Simulation summary

[HSE06] α-quartz SiO2 (space group P3221), As on Si's site next to N on O's site, in its lowest form at each charge (remark: the supercell may bias an open shell's anisotropy; not checked against measurements): transition level above the valence band top at a hydrostatic volume change of -1.5% (+1/0) = 1.584 eV, transition level above the valence band top at a hydrostatic volume change of +1.5% (+1/0) = 1.556 eV, transition level above the valence band top at -2% biaxial strain in the (001) plane (+1/0) = 1.611 eV, transition level above the valence band top at +2% biaxial strain in the (001) plane (+1/0) = 1.519 eV, transition level above the valence band top at -1% strain under uniaxial stress along [100] in the most favourable orientation (+1/0) = 1.585 eV, transition level above the valence band top at +1% strain under uniaxial stress along [100] in the most favourable orientation (+1/0) = 1.554 eV
[PBEsol] HfAl (space group Cmcm), Hf vacancy (remark: the same calculation in r2SCAN missed its lab check on diffusion in compounds): migration barrier (along a) = 1.73 eV, activation energy of diffusion, formation plus migration (along a, stoichiometric crystal at 300 °C) = 4.60 eV, migration barrier (along c) = 1.73 eV, activation energy of diffusion, formation plus migration (along c, stoichiometric crystal at 300 °C) = 4.60 eV
[PBEsol on rescaled r²SCAN geometries] additional H atom in a-Ti35Al15N50, not ZPE-corrected, mean across cells (remark: not checked against measurements; a learned potential made the glass): solution energy at the most stable site (per atom, from H2 gas) = -0.68 eV
[r²SCAN+rVV10] tetragonal (P42/nmc) ZrO2 co-doped with 3.12 at.% Sr and 3.12 at.% Mo (cation basis), zero pressure, one Zr30SrMoO64 SQS (remark: not checked against measurements): calculated band gap (counting any defect levels) = 2.73 eV
[r²SCAN+rVV10//rev-vdW-DF2] loss of one H atom from adsorbed CH2C to the Si/Ti-terminated Ti5Si3(0001) surface, leaving CHC* and H* (remark: not checked against measurements; run without spin, with rev-vdW-DF2's change with spin added; the program warned about an electronic state): reaction energy (each species adsorbed separately) = -1.88 eV
[HSE06 on r²SCAN geometries] amorphous-phase InGaZnO4, O atom (bonded to 2 In, 1 Ga and 1 Zn; 3.19 Å from the defect) at an O vacancy (charge 0; the missing O was bonded to 2 Ga and 1 Zn; nearest metals Ga at 1.3 Å, Zn at 1.9 Å, Ga at 2.5 Å, Ga at 3.1 Å and Zn at 3.4 Å) (remark: such values missed their lab check; a learned potential made the glass): quadrupole coupling C_Q of ¹⁷O = 2.13 MHz
[HSE06-D3(BJ)//r²SCAN+rVV10] amorphous Al2O3 with 7.2 F/nm², reaction AlCl2* + F* → Al vacancy + AlFCl2(g) at a top Al atom (originally bonded to 2 O and 2 F), simulation cell with a 1.11 nm² cross-section parallel to the surface (remark: not checked against measurements; a state may be metastable; one patch of a glass that a learned potential made; the surface is metastable, as it has a lower form): desorption energy of the etch product = 3.18 eV
[r²SCAN-D4//ωB97X-D3(BJ)] gas-phase dissociation Si(NMe2)2(OMe) → Si(NMe2)2 + OCH3 (remark: not checked against measurements): bond dissociation energy at 0 K = 2.94 eV
[CCSD(T)//ωB97X-D3(BJ)] gaseous AlMe2(SiH3), name: dimethyl(silyl)aluminium (remark: not checked against measurements): vertical ionization energy = 9.28 eV, adiabatic ionization energy = 8.40 eV, adiabatic electron affinity = 0.48 eV, anion vertical detachment energy = 1.18 eV
[HSE06 on r²SCAN geometries] amorphous indium gallium zinc oxide with an atomic ratio of In:Ga:Zn = 3:2:1, H atom (neighbours Ga at 1.56 Å (which has 4 O); nearest O at 2.43 and 2.60 Å) at interstitial H (charge -1; as H on metal; nearest metals Ga at 1.6 Å, In at 2.5 Å, In at 2.7 Å, Ga at 3.2 Å and Ga at 3.3 Å) (remark: such values missed their lab check, which had only other elements; a learned potential made the glass; usually not the lowest form at this charge; includes a lasting rearrangement of the glass): quadrupole coupling C_Q of ²H = 0.082 MHz, field-gradient asymmetry η = 0.09
[rev-vdW-DF2] *CHNH → *CH + *NH on the Si-terminated (112) facet of tetragonal-phase WSi2 (remark: this method missed its lab check; the surface itself rearranges): activation barrier from the adsorbed reactant = 0.84 eV
[transition-state theory on HSE06-D3(BJ)//r²SCAN+rVV10] adsorbate-free Si0.5Ge0.5(001)-(2×1) with its in-plane lattice constrained to that of Si (−2.0%), reaction BH3(g) → BH2* + H* (dissociative adsorption) at the two atoms of one dimer (bare Ge and bare Ge), cell cross-section 2.36 nm² parallel to the surface (remark: r2SCAN+rVV10 missed its lab check on barriers; one random arrangement of the alloy): log10 of the rate constant of crossing the barrier in s⁻¹ (from the adsorbed state, 400 °C) = 12.2
[PBE0-D3(BJ) on r²SCAN+rVV10 geometries] vitreous Al2SiO5, reaction Al-O + HF → Al-F + H-O of one molecule with one Al-O bond, for one representative 1.75 Å Al–O bond, attacked Al coordinated by 4 O, leaving O by 3 Al, at 93° and 146° to the breaking bond (remark: a learned potential made the glass): calculated gap of the cell at Γ (before the molecule comes) = 6.51 eV, calculated gap of the cell at Γ (with the molecule beside it, before it reacts) = 6.57 eV, calculated gap of the cell at Γ (in the product) = 6.59 eV
[RPBE on rescaled rev-vdW-DF2 geometries] CoSi(100) slab with one W atom substituted at the Co site 0.1 Å below its Co/Si-terminated surface (remark: the same calculation in rev-vdW-DF2 missed its lab check on pure metals): segregation energy (from the like site 4.3 Å deep, negative if this site is favored) = -0.24 eV
[RPBE on rescaled r²SCAN geometries] RuSi (ruthenium silicide) (space group Pm-3m, cubic), H trapped at a vacancy of Si, H coordinated by 2 Ru and 2 Si, vacancy formation energy included, H referenced to H2 gas and removed Si to elemental Si (remark: not checked against measurements): solution energy (without zero-point energy) = 1.17 eV, solution energy (with zero-point energy from r2SCAN) = 1.21 eV
[PBEsol] rock salt AlN with Be on 16.7% of the cation sites and Hf on 16.7% of the cation sites, stress-free, one quasi-random Al32Be8Hf8N48 cell (remark: not checked against measurements): lattice constant a = 4.147 Å